Calculated properties

formula	symmetry	system	theory	remark	ionization potential [eV]
Mo2SSeTe2	No. 8	sheet, 2-layer	LDA	doubtful	5.36
CdMg2O4Zn (11-20) surface	No. 156	film thickness 6.7 Å	PBEsol	-	5.70